{"formula": "α-cristobalite SiO₂(101) with a single-silanol density of 4.9 nm⁻²", "case": "band of the antisymmetric Hf-Cl stretch of Cl bonded to Hf (one mode per cell) at the reacting site after the step Zn-O-H* + HfCl4 → Zn-O-HfCl3* + HCl (earlier: ZnMe2 binds at O-H and loses Me as CH4, then H2O replaces the grafted group's Me with OH, releasing CH4), 1.6 nm² supercell", "xc": "r2SCAN+rVV10", "remark": "not checked against measurements; the product may have lower forms; less sure, as it couples to atoms that were held", "I_IR per cell (E ⊥ surface) [km/mol]": 69}
{"formula": "NH₂/NH-terminated β-Si₃N₄(0001) (6.0 NH₂ nm⁻², 6.0 NH nm⁻²)", "case": "band of the N-H stretch of weakly hydrogen-bonded NH bonded to Ru and Si (one mode per cell) at the reacting site after the step N-H* + RuCp2 → N-Ru(C5H5)* + CpH, 1.5 nm² supercell", "xc": "rev-vdW-DF2", "remark": "not checked against measurements; the product may have lower forms", "I_IR per cell (E ⊥ surface) [km/mol]": 3.4}
{"formula": "amorphous InGaZnO₄ with 6.9 OH/nm²", "case": "band of the C-C stretch of CH3 bonded to C (mixed with the rock of CH3 bonded to C; the 2nd highest in wavenumber of 3 such; one mode per cell) at the reacting site before the step O-H* + O-SiH2(NHtBu)* → (O)2SiH2* + tBuNH2 (earlier: SiH2(NHtBu)2 binds at O-H and loses NHtBu as tBuNH2), 1.2 nm² supercell", "xc": "GGA-PBEsol", "remark": "not checked against measurements; one small patch, and a learned potential made the glass", "I_IR per cell (E ⊥ surface) [km/mol]": 2.4}
{"formula": "pristine Si(001)(2×1)", "case": "band of the antisymmetric B-H stretch of BH2 bonded to Si and Sn (one mode per cell) at the reacting site after the step BH3(g) → BH2* + H* (at the two atoms of one dimer (bare Si and bare Sn)), 2.4 nm² supercell", "xc": "GGA-PBEsol", "remark": "not checked against measurements; the product may have lower forms; rough, from few k-points", "integrated IR absorption intensity per cell, summed over both in-plane polarisations [km/mol]": 24}
{"formula": "bare Mo(110)", "case": "band of the in-plane vibration of H bonded to three Mo (the lower in wavenumber of 2 such; one mode per cell) at the reacting site after the step H2O → OH* + H* (H2O dissociates at a bond to H), 1.1 nm² cell", "xc": "GGA-PBEsol", "remark": "not checked against measurements; the product may have lower forms", "I_IR per cell (E ⊥ surface) [km/mol]": 0.2}